First-principles data

According to GGA-PBEsol, a (100)-oriented film of VZnGa2 (~9 Å thick, outermost V replaced by Nb) has a net magnetic moment μ of 0.0 μ_B/atom.
According to r²SCAN, vanadium on the Co site in B20 CoSi (substitution level 1/16) (remark: doubtful: the moment doesn't fit the electron count, so bands are partly filled on this k-mesh) has a total spin moment m_s of the cell of 3.782 μ_B and a highest spin magnetic moment among all atomic sites of 1.415 μ_B.